Computed values

CrFeAlB2 (Cmcm), double counting: fixed, kelvin: 600; PBEsol+DMFT at 600 K with a fixed double counting, paramagnetic; paramagnetic DMFT band gap 0.0 eV; m*/m_band (DMFT) 1.9; Sommerfeld coefficient γ per formula unit from DMFT 27.6 mJ/(mol K²); largest long-lived local moment along one axis in paramagnetic DMFT 0.7 μ_B; maximum instantaneous local moment along a single axis (DMFT) 1.87 μ_B
Sr2MnGe2O6N (P-421m), double counting: following, kelvin: 600; PBEsol+DMFT at 600 K, paramagnetic; paramagnetic DMFT band gap 2.1 eV; largest long-lived local moment along one axis in paramagnetic DMFT 3.9 μ_B; maximum instantaneous local moment along a single axis (DMFT) 3.93 μ_B